DFT results

We ran r²SCAN on monoclinic Ca2Mg25Sc18Ru9 (#6) (far pair) and found that its shortest distance between the two Ca atoms is 5.558 Å. When CaLa13Zr2 (Amm2) (close pair) is calculated with r²SCAN, the shortest distance between the two Ca atoms is 3.609 Å.